Calculated properties

- La5Sn2Si in Pbam: r²SCAN electrons per atom (filled shells, Sn 5p) 3.0, band centre from the Fermi level (filled shells, Sn 5p) -1.45 eV, electrons per atom (filled shells, Si 3p) 2.9, band centre from the Fermi level (filled shells, Si 3p) -1.68 eV
- ScIrAu2 in P4/mmm: r²SCAN interband ε2 (0.5 eV) 4.6, interband ε2 (0.75 eV) 7.1, interband ε2 (1 eV) 17, interband ε2 (1.25 eV) 26, interband ε2 (1.5 eV) 38, interband ε2 (2 eV) 46
- La2CuRhO6 in P-1: r2SCAN+U magnetisation 0.19 T, spin polarisation at Fermi level -100 %
- Na4Pm3PuS8 in R-3m: r2SCAN shifted to the HSE06 gap refractive index at long wavelengths 2.18, electronic permittivity 4.76, refractive index at 589 nm 2.29, birefringence at long wavelengths 0.150, birefringence at 589 nm 0.201, onset of direct absorption at 1 per μm 2.61 eV
- CrHfVO6 in P42nm: r2SCAN+U shifted to the HSE06 gap refractive index at 589 nm (across c) 2.99, refractive index at 589 nm (along c) 3.12
- BaHfSeS2 in P4/mmm: r2SCAN+rVV10 quadrupole coupling size (S) 2.27 MHz, highest NQR line (S) 1.16 MHz
- CaPd4Sn12 in Im-3: r²SCAN electrons per atom (filled shells, Pd 4d) 9.3, band centre from the Fermi level (filled shells, Pd 4d) -3.66 eV, electrons per atom (filled shells, Sn 5s) 1.5, band centre from the Fermi level (filled shells, Sn 5s) -6.99 eV, electrons per atom (filled shells, Sn 5p) 2.5, band centre from the Fermi level (filled shells, Sn 5p) -2.75 eV
- Eu3Bi4S9 in Pnma: r2SCAN+rVV10 electrons per atom (filled shells, Eu 5d) 1.3, electrons per atom (filled shells, Eu 4f) 6.8, band centre from the Fermi level (filled shells, Eu 4f) -0.14 eV, electrons per atom (filled shells, Bi 6s) 1.9, band centre from the Fermi level (filled shells, Bi 6s) -11.61 eV, electrons per atom (filled shells, Bi 6p) 2.3
- Sr3MgGa2 in P4/mmm: r²SCAN field gradient Vzz (Mg) 0.09 ×10²¹ V/m², field gradient's asymmetry (Mg) 0.00, quadrupole coupling size (Mg) 0.423 MHz, highest NQR line (Mg) 0.127 MHz, field gradient Vzz (Ga) -0.73 ×10²¹ V/m², field gradient's asymmetry (Ga) 0.00
- Cs2Rb3IO6 in C2/m: r²SCAN field gradient Vzz (Cs) -17.5 ×10²¹ V/m², field gradient's asymmetry (Cs) 0.68, quadrupole coupling size (Cs) 1.45 MHz, highest NQR line (Cs) 0.295 MHz, field gradient Vzz (I) 0.43 ×10²¹ V/m², field gradient's asymmetry (I) 0.72
- CaIrZnAl in C2/m: r²SCAN permittivity at 633 nm (ε1) -3.1, permittivity at 633 nm (ε2) 15
- FeGeOTe in P212121: r²SCAN field gradient Vzz (O) -6.28 ×10²¹ V/m², field gradient's asymmetry (O) 0.98, quadrupole coupling size (O) 3.89 MHz, highest NQR line (O) 1.03 MHz, field gradient Vzz (Te) 24.1 ×10²¹ V/m², field gradient's asymmetry (Te) 0.36